At the r2SCAN+rVV10 level, the reaction [C4H7O]* + Hf(MeCp)2Me(OMe) → Me* + [C4H7O]Hf(MeCp)2(OMe)* (Hf(MeCp)2Me(OMe) = methoxo(methyl)bis(methylcyclopentadienyl)hafnium) at a full inhibitor layer of butanal (bound by butanal → C4H7O* + ½ H2; 3.8 per nm²), less one molecule per cell, on clean Ru(0001) (A = 1.57 nm² per cell) (remark: an unconfirmed saddle) shows a Bader charge on the reacting Ru atom in the transition state of 0.24 e, a Bader charge on the reacting O atom in the transition state of -1.16 e, a Bader charge on the reacting Hf atom in the transition state of 2.30 e and a Bader charge on the reacting C atom in the transition state of -0.47 e.